monoclinic Ba4FeNiO8 (space group Pc, No. 7), neutral vacancy on the O sublattice (site 4 of 8), 28-atom host supercell by r²SCAN+rVV10 => DOS within ~0.4 eV of EF 0.184 states/eV per atom, spin polarisation of the electronic states near the Fermi level -12.31 %, total spin magnetic moment of the cell 13.64 μB, largest single-site spin moment (m_max) 2.776 μB
monoclinic Mo2Pt4NiSi5 (space group Pm, No. 6) by LDA => DOS within ~0.4 eV of EF 0.467 states/eV per atom
InFe3O6 (space group R3) by PBEsol => DOS within ~0.4 eV of EF 0.662 states/eV per atom, spin polarisation of the electronic states near the Fermi level -69.80 %, largest single-site spin moment (m_max) 3.467 μB
trigonal Ce2LaO3 (space group P-3m1, No. 164), neutral La self-interstitial, 24-atom host supercell by PBEsol (remark: doubtful) => DOS within ~0.4 eV of EF 1.269 states/eV per atom
tetragonal NbZrCN (space group P4/mmm, No. 123), neutral C self-interstitial, 32-atom host supercell by optB88-vdW => DOS within ~0.4 eV of EF 0.335 states/eV per atom
trigonal Pt2SSe3 (space group P-3m1, No. 164) by r2SCAN => DOS within ~0.4 eV of EF 0.200 states/eV per atom
orthorhombic Ti4Si3Ge (space group Fmmm, No. 69), Al substitutional on Ge, 1 in every 4 substituted by vdW-DF-cx => DOS within ~0.4 eV of EF 0.608 states/eV per atom
rhombohedral Al4HfZrC5 (space group R3m, No. 160), neutral antisite Hf on the Al sublattice (site 2 of 4), 33-atom host supercell by PBE => DOS within ~0.4 eV of EF 0.114 states/eV per atom